Simulation summary

Formula & Case & Functional & Cr–N distance to the 3 nearest N neighbors [Å] & Cr–N stretching force constant for the 3 nearest N neighbors [eV/Å²] & Cr–N distance (4th nearest N atom) [Å] & k_stretch(Cr–N) for the 4th nearest N [eV/Å²] \\
\hline
hexagonal GaN & Cr on the Ga site, charge state +1, 2 unpaired electrons & DFT (r2SCAN) & 1.88 & 10.5 & 1.89 & 9.9 \\